DFT results

Compound  Method  Remark  ΔEr (each adsorbed species calculated separately) [eV]
reaction Ir(CH2CHCHCH2)(Cp)* + O* → Ir(CH2CHCCH2)(Cp)* + OH* on Ir(211)  optB88-vdW//rev-vdW-DF2  this method puts whole depositions too far uphill  -0.97